DFT-PBEsol predicts that kesterite Cu2ZnSnSe4 (I-4, no. 82) (+2.4% biaxial strain in the (001) plane) has a strain energy per atom of 5.413 meV per atom and an average in-plane stress (σxx + σyy)/2 (tensile > 0) of 1.618 GPa.